DFT results

formula & case & theory & remark & isotropic ¹⁷O hyperfine coupling [MHz] & principal ¹⁷O hyperfine value (smallest in size) [MHz] & principal ¹⁷O hyperfine value (middle in size) [MHz] & principal ¹⁷O hyperfine value (largest in size) [MHz] \\
\hline
amorphous InGaZnO4 & O atom (neighbours Ga at 1.85 Å (which has 4 O), In at 2.12 Å (5 O), In at 2.19 Å (4 O); 3.22 Å from the defect) at an O vacancy (charge +1; the missing O was bonded to 1 In and 3 Zn; nearest metals Zn at 1.9 Å, Zn at 2.0 Å, In at 2.2 Å, Zn at 2.4 Å and Ga at 3.4 Å) & r²SCAN & not checked against measurements; a learned potential made the glass; it may ionize in a larger cell; this form is never the stable one in HSE06 & -101 & -94.0 & -94.0 & -116 \\